Task: estimate the SevenNet-l3i5 (machine-learned potential) result for RuSi3O8 (space group Immm).
Answer: G_Hill 144.3 GPa, E_VRH 372.9 GPa, Poisson's ratio (Voigt–Reuss–Hill average) 0.292, polycrystalline longitudinal elastic wave velocity vl 10.01 km s⁻¹, vt (polycrystal) 5.427 km s⁻¹ and elastic-constant Debye temperature TD 871.7 K

Q: What does SevenNet-0 (machine-learned potential) give for tetragonal scandium iron nickel germanide (ScFeNiGe2) (space group I-4m2, tetragonal)?
A: The G_Hill is 25.13 GPa, the E_VRH is 70.71 GPa, the elastic stiffness coefficient c11 is 161.8 GPa, the elastic stiffness coefficient c12 is 98.58 GPa, the elastic stiffness coefficient c13 is 116.1 GPa and the elastic stiffness coefficient c33 is 154.6 GPa.

Task: estimate the DFT-LDA result for AgNCO (space group Cmcm).
Answer: G_Hill 6.57 GPa, E_VRH 18.61 GPa and Poisson's ratio (Voigt–Reuss–Hill average) 0.416

Task: estimate the MEAM (force field) result for monoclinic Ti-Ni-Al compound TiNiAl6 (space group C2/m, monoclinic) (ordered C2/m structure with 83% unlike-atom pairs) (remark: doubtful: it relaxed to a cell whose proportions differ from the given one's by over 8%).
Answer: G_Hill 40.68 GPa, E_VRH 109.5 GPa, maximum zone-centre vibrational frequency of the computational cell 399.2 cm⁻¹, Poisson's ratio (Voigt–Reuss–Hill average) 0.346, polycrystalline longitudinal elastic wave velocity vl 6.887 km s⁻¹ and vt (polycrystal) 3.339 km s⁻¹